Calculated properties

Compound & Space group & Method & Spin contribution to the Y magnetic moment [μ_B] \\
\hline
hcp Y & P63/mmc & PBE+D3 & 0.00 \\